First-principles data

rev-vdW-DF2//r2SCAN+rVV10 run on diamond (110) face with all other surface sites capped by H atoms, reaction Br* + H* → HBr(g) (recombinative desorption) at two bonded surface atoms (C-Br and C-H), 1.07 nm² cell (remark: not checked against measurements; the surface rearranged as it relaxed) finished: reaction energy with products at infinite separation = 2.43 eV
r2SCAN on HSE06 geometries run on HfSiO4 (space group I41/amd), N on O's site next to N on O's site, charge -1, spin 1/2, about C1 symmetry, nucleus: Hf with 7 O at 2.10 to 2.34 Å and 1 N at 2.19 Å, 4.74 Å from the atom with the most spin (remark: this charge is never the stable one) finished: spin-up minus spin-down electron count in the atom's Voronoi cell = 0.011 electrons
PBEsol on HSE06 geometries run on wurtzite GaN (space group P63mc), Mg on Ga's site next to Mn on Ga's site, charge 0, spin 3/2, about Cs symmetry, nucleus: Ga with 4 N at 1.94 to 1.95 Å, 3.22 Å from the atom with the most spin, mean of 2 alike (remark: the isotropic part lacks core polarization) finished: gallium-69 contact hyperfine constant = 25.6 MHz, Ga-69 dipolar hyperfine constant A_dip (A∥ = A_iso + 2A_dip) = 1.92 MHz
optB88-vdW//rev-vdW-DF2 run on chd adsorbed on Mo(110) precovered with 2.3 (EtCp) per nm², 1.75 nm² cell, chd: 1,3-cyclohexadiene (remark: the same calculation in rev-vdW-DF2 missed its lab check on clean surfaces) finished: energy of adsorption (negative = exothermic) = -0.94 eV
r2SCAN molecular dynamics run on cubic GaSb (space group F-43m), Sb PKA, bonded to 4 Ga, 144-atom cell at 0 K, kicked along [1 0.08 0.09], 55° from pointing at a bonded neighbour, on a line that passes 1.6 Å from the Ga atom 4.8 Å ahead, one trajectory after a recoil of 13.1 eV finished: distance between the recoiling atom and its original site 7.68 fs into the recoil = 0.35 Å, distance between the recoiling atom and its original site 10.2 fs into the recoil = 0.46 Å, distance between the recoiling atom and its original site 15.38 fs into the recoil = 0.68 Å, distance between the recoiling atom and its original site 23.63 fs into the recoil = 1.01 Å, distance between the recoiling atom and its original site 35.83 fs into the recoil = 1.46 Å, distance between the recoiling atom and its original site 53.03 fs into the recoil = 2.01 Å
rev-vdW-DF2 with HSE06 band edges run on triclinic Ge4Se3S (space group P-1), palladium-for-germanium substitution, an ordered alloy, on the 2i site with 1 S + 2 Se neighbours at a mean 2.53 Å, with the pure elements as reservoirs (remark: not checked against measurements) finished: formation energy ΔE_f with the Fermi level at the center of the bandgap = 0.76 eV, most stable charge state with the Fermi level at midgap = -2 e
r2SCAN+rVV10 run on clean wurtzite ZnO(10-10), band of the antisymmetric Zn-O stretch of O bonded to Mo and three Zn (mixed with the antisymmetric Mo-O stretch of O bonded to Mo and three Zn; the higher in wavenumber of 2 such; one mode per cell) at the reacting site after the step MoO2Cl2 → MoO2Cl* + Cl*, 1.3 nm² cell (remark: not checked against measurements; the product may have lower forms; less sure, as it couples to atoms that were held) finished: infrared intensity I_⊥ (per cell, field perpendicular to the surface plane) = 0.3 km/mol
LAK on r2SCAN geometries run on Be-doped 3C-SiC (F-43m) with 3.12% of the Si sites substituted (1.5×10²¹ cm⁻³), periodic array of neutral dopants, at the undoped r2SCAN lattice, site symmetry 3m, no spin-orbit coupling (remark: the same calculation in HSE06 missed its lab check; another form is close in energy, and other methods may prefer it) finished: theoretical bandgap shift of the undoped host with the same number of holes and a uniform compensating background = 0.041 eV, optical mass m_opt with the acceptors replaced by host atoms and jellium at the same hole count = 0.713 m_e, bare plasma energy of the undoped host with the same number of holes in jellium = 1.71 eV
HISS run on an O vacancy with added H near the interface of Al2O3 on As-terminated In0.5Ga0.5As(001), 1.8 Å into the amorphous Al2O3 from interface 1, the upper As-terminated (001) face of In0.5Ga0.5As against Al2O3 (remark: one site in one model; one charge is only metastable; the glass itself may hold the carrier; the same calculation in HSE06 missed its lab check) finished: thermodynamic charge-state transition energy (+1/0) from the valence band top of In0.5Ga0.5As = 0.85 eV
r²SCAN run on scandium at the coincidence-lattice interface of copper (111) with the aluminum-terminated (0001) face of α-phase Al2O3, one solute atom per 0.72 nm², matched at 13:4 surface cells, rotated by 13.9°, Al2O3 strained by -4.2% and -4.2% (remark: not checked against measurements; an idealized interface, with no sites tried inside the Al2O3; the cell's two interfaces act on each other across the thin layer; the fracture surfaces are metastable) finished: free-surface segregation energy in copper, solute on the Cu fracture surface, referenced to a bulk substitutional site (negative if bound) = -0.96 eV
rev-vdW-DF2 run on Rh(CH2CHCH2)(CO)2(ads) → Rh(CO)2(ads) + CH2CHCH2(ads) on H-covered Rh(111), initial H coverage 9.9 atoms nm⁻², 1.01 nm² cell (remark: the barrier may be too high, as the path starts above the reactants' lowest state) finished: transition-state Rh–C bond length for the bond being broken = 3.10 Å, TS imaginary mode frequency with a frozen slab (absolute value) = 54 1/cm, q_Bader(ads) at the TS = -0.23 e, zero-point energy correction to the forward activation energy = -0.05 eV
r2SCAN+rVV10 run on defect-free O site near the interface of a-Al2O3 on the SnO(001) surface, 6.0 Å into the amorphous Al2O3 from interface 1, total charge +1, reaction: O-H → H on another O, sought towards the channel's middle (remark: one path at one site in one model; not checked against measurements) finished: E_a,fwd = 0.59 eV
PBEsol run on (101) surface of α-cristobalite SiO2 with 4.9 Q³ silanols/nm², band of the O-H stretch of weakly hydrogen-bonded OH bonded to Si (the higher in wavenumber of 2 such; 2 modes per cell) at the reacting site before the step O-H* + SiMe3(OEt) → O-SiMe2(OEt)* + CH4, 1.6 nm² cell (remark: not checked against measurements) finished: infrared intensity I_⊥ (per cell, field perpendicular to the surface plane) = 2.6 km/mol
PBEsol run on orthorhombic NiSi (space group Pnma), vanadium atoms randomly occupying nickel lattice sites, 12.0 per 100 lattice sites, or 24% of the Ni sites, begun with parallel moments (remark: a cell changed shape, which a film might not allow) finished: N(E_F) = 0.49 states/(eV atom)
DD-RSH-CAM run on monoclinic GaAl7N8 (space group Cm), sodium-for-gallium substitution, an ordered alloy finished: closest sodium–nitrogen distance, charge state 0 = 2.15 Å, off-center displacement of Na (charge state 0) = 0.06 Å
RPBE on r2SCAN geometries run on trigonal W2C (space group P-31m), vanadium diffusion by exchange with a vacancy, on W's site, paired with a vacancy of W (remark: not checked against measurements) finished: solute–vacancy binding energy (positive = attractive) = -0.02 eV
r²SCAN run on HfZrO4 (space group Pc), sulfur-for-oxygen substitution, on the O site with 2 Hf + 1 Zr neighbours at a mean 2.11 Å, net spin 0 μB at charge +2 and 1 μB at charge +1, in a metastable form at charge +1 (remark: one charge is never the lowest (negative U); such energies were too low in their lab check) finished: vertical transition energy for radiative electron capture, initial charge state +2 = 0.29 eV
r2SCAN molecular dynamics run on cubic AlSb (space group F-43m), Al PKA, bonded to 4 Sb, 144-atom cell at 0 K, kicked about 3° off [111], 3° from pointing at a bonded neighbour, on a line that passes 0.1 Å from the Sb atom 2.7 Å ahead finished: max. KE of any other atom (E_PKA = 6.91 eV) = 2.9 eV, max. KE of any other atom (E_PKA = 8.29 eV) = 3.6 eV, max. KE of any other atom (E_PKA = 9.95 eV) = 4.4 eV, max. KE of any other atom (E_PKA = 11.9 eV) = 5.4 eV, max. KE of any other atom (E_PKA = 13.1 eV) = 6.0 eV, max. KE of any other atom (E_PKA = 14.3 eV) = 6.6 eV
harmonic transition-state theory on RPBE//rev-vdW-DF2 run on reaction Si2Cl6* → 2 SiCl3* on Si-terminated C54-TiSi2(111) precovered with 1.7 C6H6 per nm², 1.82 nm² cell (remark: only an estimate, as no saddle converged; may be too fast, as any rise to the separated fragments isn't counted) finished: log₁₀ of the reaction probability per gas-surface collision at 300 °C, without blocking by the layer = -19.9
DLPNO-CCSD(T)/CBS//B3LYP-D4 plus ωB97M-V/SMD solvation run on Si-Si bond-breaking attack of OH⁻(aq) on the Si(SiH3)(OH)2-SiH3 cluster model of silicon, 1 further explicit water, etchant at 1 mol/L, associative path (remark: this method missed its lab check; the change with temperature is unreliable; with so few waters the barrier may be far off) finished: log10 of the per-bond transition state theory rate in s⁻¹ at 80 °C in 1 M etchant = 5.3
RPBE//r2SCAN+rVV10 run on amorphous HfO2, initial OH coverage 6.7 nm⁻², adsorbed HF amount 0.8 nm⁻², reaction HF(g) → HF(surface, split or whole), 1.20 nm² cell (remark: not checked against measurements; a rebuilt layer, which a real surface needn't reach; one patch of a glass that a learned potential made) finished: mean ΔE_rxn from zero up to this coverage = -0.59 eV
r2SCAN on HSE06 geometries run on 2H-AlN, silicon–nitrogen defect pair (Si(Al)–N(i)), charge +1, spin 1/2, about Cs symmetry, nucleus: Al with 5 N at 1.85 to 2.20 Å, 2.2 Å from the atom with the most spin, mean of 2 alike (remark: the isotropic part lacks core polarization) finished: ²⁷Al Fermi contact coupling A_iso = 14.2 MHz, ²⁷Al dipolar hyperfine coupling b (A_∥ = a_iso + 2b) = 2.74 MHz
HSE06-D3(BJ)//r2SCAN+rVV10 run on Si0.5Ge0.5(100)-2×1 with one H saturating the dangling bond of each dimer atom, etch step (*Ge)2(*SiH)Ge• + C2F6(g) → (*Ge)2(*SiH)GeF + CF3(CF2)(g) (the dangling bond taking F from C2F6), 1.22 nm² cell (remark: not checked against measurements; one random arrangement of the alloy) finished: ΔE_ads prior to reaction (< 0 when bound) = -0.20 eV, ΔE (separated reactants → separated products) = 0.56 eV, relative energy of the adsorbed product state (separated reactants = 0) = 0.32 eV, desorption energy of the gas-phase product = 0.23 eV
optB88-vdW//rev-vdW-DF2 run on reaction Ir(EtCp)(cod)* → Ir(cyclo[CCH2CH2CHCHCH2CH2CH])(EtCp)* + H* on Ir(111) precovered with 3.7 CO per nm², 1.61 nm² cell, cod: 1,5-cyclooctadiene (remark: the same calculation in rev-vdW-DF2 missed its lab check on clean surfaces' barriers) finished: activation energy from the adsorbed reactant = 0.65 eV
HSE06 on r2SCAN geometries run on amorphous oxide with a metal composition of In:Ga:Zn = 1:3:6, O atom (bonded to 2 In and 1 Ga; 2.40 Å from the defect) at interstitial H (charge +1; as a hydroxyl; nearest metals Ga at 2.4 Å, Ga at 2.5 Å, Zn at 2.8 Å, In at 3.4 Å and Zn at 3.5 Å) (remark: such values missed their lab check; a learned potential made the glass) finished: ¹⁷O quadrupole coupling constant (C_Q) = 2.30 MHz
r2SCAN+rVV10 run on hydroxylated bixbyite In2O3(111) with 3.4 bridging OH/nm², reaction O-H* + O-GaEt2* → (O)2GaEt* + C2H6 (later ligand exchange; following O-H* + GaEt3 → O-GaEt2* + C2H6; the grafted Ga is bonded to one O and one OH of the surface), 1.78 nm² cell (remark: not checked against measurements) finished: reaction energy with products at infinite separation = 0.82 eV, reaction energy to the separated products at the best site found = 0.45 eV, energy of reaction to the adsorbed products (desorption not included) = 0.48 eV, desorption energy of the gaseous product = 0.34 eV
PBE0-D3(BJ)/SMD//B3LYP-D4 run on Si–Ge bond cleavage in Si(GeH3)3-GeH3 (a cluster model of SiGe) by HF together with H3O⁺ in aqueous solution, 3 further explicit waters, etchant at 1 mol/L, its parts already together, direct path with no adduct (remark: this method missed its lab check; the change with temperature is unreliable; ωB97M-V's barriers for Ge and SiGe are far above those from measured etch rates) finished: log10 of the pseudo-first-order Eyring rate constant per bond in s⁻¹ at 80 °C and 1 mol/L preassociated etchant = -11.5
G0W0@ωB97X-D3(BJ)//ωB97X-D3(BJ) run on gaseous HfH(NMe2)2, name: bis(dimethylamido)hydridohafnium (remark: not checked against measurements) finished: BE of occupied level 7 (levels counted from the highest, degeneracies grouped) = 13.2 eV, BE of occupied level 8 (levels counted from the highest, degeneracies grouped) = 14.0 eV, BE of occupied level 9 (levels counted from the highest, degeneracies grouped) = 15.2 eV, BE of occupied level 10 (levels counted from the highest, degeneracies grouped) = 15.5 eV, BE of occupied level 11 (levels counted from the highest, degeneracies grouped) = 15.6 eV, BE of occupied level 12 (levels counted from the highest, degeneracies grouped) = 16.1 eV
TASK run on interstitial O near the GeO2/Ge(001) interface, 3.8 Å into the Ge from interface 1, bonded to 2 Ge at charge 0 (remark: one site in one model; shallow levels aren't counted) finished: q for all E_F within the Ge band gap = 0.00 e
PBE0-D3(BJ)/SMD//B3LYP-D4 run on the aqueous cleavage of the Sc-N bond of ScF2(H2O)-NHSc(OH)2(H2O) (a cluster model of ScN) by H2O2 (keeping its O-O bond), 3 further explicit waters, etchant at 1 mol/L, a path on which the metal first binds the new group (remark: this method missed its lab check; the change with temperature is unreliable; the metal has fewer neighbors than in many solids, so may react far more easily than its film; the metal may hold too few waters; ωB97M-V's barriers on metals are below measured ones; forms with a further bridge, which can be much lower, were left out) finished: log10 of the per-bond transition state theory rate in s⁻¹ at 80 °C in 1 M etchant = 7.3
binary-encounter-Bethe (BEB) theory on Hartree-Fock orbitals with an ωB97M-V threshold run on gaseous GaH3(NHMe2), name: (dimethylamine)trihydridogallium (remark: this method missed its lab check) finished: σ_max (total electron-impact ionization) = 12.1 Å²
RPBE ΔSCF on r2SCAN+rVV10 geometries run on bare Ta(110), Cl atom (in BCl2; bonded to B) of the adsorbed product of the step BCl3 → BCl2* + Cl*, coverage 0.81 per nm² (remark: its lab check passed, but had no case like this; the product may have lower forms) finished: Cl 2p3/2 BE (vs. E_F, one-point calibration to experiment) = 199.11 eV